DFT results

La$_{2}$MnRhO$_{6}$ in C2/m by r²SCAN+U → Θ$_{CW}$ 9.4 K